DFT results

With GGA-PBE, we obtain for beta-RhLiO₂ a mean atomic volume of 9.8 Å³ per atom.
With GGA-PBE, we obtain for trigonal Au₅Ba₇P₆ [P3m1] (spin polarization neglected) a ΔH_f of -0.90 eV per atom.